First-principles data

Q: What does the learned potential PET-MAD give for Na2TiN2 [Ibam]?
A: The E(lowest other structure found) − E(crystal) from an ML potential at its own optimized geometries is -30 meV per atom.

Task: estimate the the learned potential PET-MAD result for BaAg2CuTe3 [C2/m].
Answer: E(lowest other structure found) − E(crystal) from an ML potential at its own optimized geometries 0.0 meV per atom